DFT results

Au(C₂H₉N₂)(OH)⁺ (aq), linear, singlet, ligand bound by 1 amine N, protonated at amine N; ligand, in any protonation state: ethylenediamine | ωB97M-V/SMD//B3LYP-D4 with no outer waters | Au–N(amino) WBI: 0.38 | Au–hydroxido Wiberg BO: 0.44